Simulation summary

- CaYO(BO3) (#62): DFT-r2SCAN optical permittivity ε_opt 3.14, frequency of the softest optical mode at the Brillouin-zone center 71 cm^-1, highest Γ-point phonon frequency including LO–TO splitting 1364 cm^-1